Calculated properties

According to DFT (r2SCAN), Au$_2$La$_3$Si$_3$ in Cmcm has a mean interband ε2 from 800 to 2500 nm of 25.
According to DFT (r2SCAN), Co$_2$MnTi in P4/mmm has a mean interband ε2 from 800 to 2500 nm of 23.
According to DFT (r2SCAN), Co$_2$YSi$_4$ in Pnma has a mean interband ε2 from 800 to 2500 nm of 19.
According to DFT (r2SCAN), Al$_2$Ru$_3$Hf in P4/mmm has a mean interband ε2 from 800 to 2500 nm of 12.
According to DFT (r2SCAN), Y5NbRu6 in Immm has a mean interband ε2 from 800 to 2500 nm of 19.
According to DFT (r2SCAN), Hf$_3$CSb in Cmcm has a mean interband ε2 from 800 to 2500 nm of 27.
At the DFT (r2SCAN) level, CuPd$_5$Y$_2$ in Pbam shows a mean interband ε2 from 800 to 2500 nm of 5.2.
At the DFT (r2SCAN) level, Au$_2$AgMg$_2$ in C2/m shows a mean interband ε2 from 800 to 2500 nm of 28.